Computed values

Formula, Space group, System, Method, Remark, Result, lab value
ZrGeO4, "Cmmm, No. 65", -, PET-OMAD-S (machine-learned potential), -, bulk modulus 215 GPa, ZrGeO4 (I41/a): bulk modulus 238 GPa
2H-ScCuO2, P63/mmc, -2% uniaxial strain along [0001], PET-OMat-S+D3(BJ) (machine-learned potential), -, strain energy 5.064 meV per atom; uniaxial stress σ (positive in tension) -6.377 GPa, -
Mg3PtAl3Si2, P-62m, -, PBEsol, -, mean atomic volume 17.1 Å3/atom, -
LaCd2, "P6/mmm, No. 191", -, HSE06, -, electronic density of states near the Fermi level (within about 0.2 eV) 0.526 states/eV per atom; ⟨vF⟩ 6.377 10⁵ m/s, -
Y7ScO4, "C2, No. 5", -, PBEsol, -, aggregate compressional wave velocity VP 5.574 km s⁻¹; shear sound speed (polycrystalline) 3.198 km s⁻¹; θD^el 397.1 K, -
RbMg4SbBi2, "P4/mmm, No. 123", constrained to the CsMg4SbBi2 lattice, PBEsol, without LO-TO splitting, maximum zone-center phonon frequency (no LO-TO splitting) 260 1/cm, -
PdInSn, "P63mc, No. 186", -, LDA, -, electronic density of states near the Fermi level (within about 0.2 eV) 0.355 states/eV per atom, -
Ga2Al2P3Sb, R3m, +6.75% shear strain between [0001] and [1-100], LDA, -, strain energy 12.43 meV per atom; shear stress σs 2.772 GPa, -
CaLaYAg, "P4mm, No. 99", -, r2SCAN, -, computed band gap Eg 0.00 eV, -
LiCdAs, "R-3m, No. 166", -, LDA, doubtful: it includes the strain energy of another functional's geometry, E_f -0.29 eV/atom, -
MgZn2O3, "Imm2, No. 44", -, r2SCAN, -, lowest q = 0 optical phonon frequency ν_opt (minus sign if imaginary) 118.7 1/cm; average κL at 300 K 34.58 W/m-K; direction-averaged lattice contribution to the thermal conductivity at 300 K with every element isotopically pure 37.28 W/m-K, -
MnCo, "Pm-3m, No. 221", +1.2% isotropic strain within the (110) plane, HSE06, -, net magnetic moment μ 2.85 μB/atom, -
antifluorite Li2O, -, uniaxial [001] strain of +4.5%, DSH, -, computed smallest direct gap 8.949 eV, -
InAg2Bi, "Pm, No. 6", pressure: 8 GPa, PBEsol, -, lowest q = 0 optical phonon frequency ν_opt (minus sign if imaginary) 59.34 1/cm, -
MgTiZnGa, Pmmm, -, PBEsol, -, E_f -0.28 eV/atom, -
ZnNb2B6, "P6/mmm, No. 191", -, HSE06, -, E_f -0.44 eV/atom, -
Hf2TaV3N6, "R32, No. 155", -, PBEsol, -, intrinsic resistivity at 300 K 60.7 μΩ·cm, -
Ga3AlAs2Sb2, "R3m, No. 160", uniaxial [1-100] strain of +2%, Hartree-Fock, -, strain energy 4.059 meV per atom; uniaxial stress σ (positive in tension) 2.439 GPa, -
MgAl2O4, "Imma, No. 74", -, AM05, doubtful: it includes the strain energy of another functional's geometry, ΔE relative to Fd-3m 51.81 meV per atom, -
Ta4RhAu3, "I4/mmm, No. 139", -, PBEsol, -, unit-cell parameter a 5.624 Å; cell length c 8.318 Å; ρ_calc 17.90 g/cc; mean nearest-neighbour distance 2.812 Å, -
Cd5SSe3Te, "R3m, No. 160", "uniaxial [11-20] strain of +2.4%, laterally clamped", HSE06, -, computed smallest direct gap 0.738 eV; strain energy 3.892 meV per atom; uniaxial stress σ (positive in tension) 1.739 GPa, -
TaV3Mo4, Pmmm, -, HSE06, -, E_f -0.13 eV/atom, -
HfTiN2, Pmma, -, r2SCAN+SOC, -, E_f -1.81 eV/atom, -
KCN, "Pnma, No. 62", -, r2SCAN+D4, -, mean atomic volume 38.9 Å3/atom, -